DFT results

Calculations on thiophene adsorbed on bare CoSi2(111), ending in a Si-Co-Si trilayer (undissociated, 0.91 molecules/nm²) with r²SCAN+rVV10 yield a min. d(S–Co), adsorbate S to surface Co of 2.23 angstrom, a min. d(C–Si), adsorbate C to surface Si of 1.97 angstrom, a largest change in S-C bond length on adsorption of 0.136 angstrom, a largest Δd(C-C) on adsorption of 0.115 angstrom and a largest change in C-H bond length on adsorption of 0.014 angstrom.